DFT results

Q: What does RPBE//rev-vdW-DF2 give for the reaction consuming 5 TiCl4(g) and 13 SiH3N(CH3)2(g) and releasing 13 CH3NCH2(g), 10 SiCl2(g) and 26 H2(g) per Ti5Si3(s) formed (remark: this method missed its lab check, putting depositions too far uphill)?
A: The reaction energy (electronic) is 31.91 eV, the reaction Gibbs energy at 200 °C with all gaseous species at partial pressures of 1 bar is 9.10 eV, the reaction Gibbs energy at 300 °C with all gaseous species at partial pressures of 1 bar is 5.08 eV and the reaction Gibbs energy at 400 °C with all gaseous species at partial pressures of 1 bar is 1.02 eV.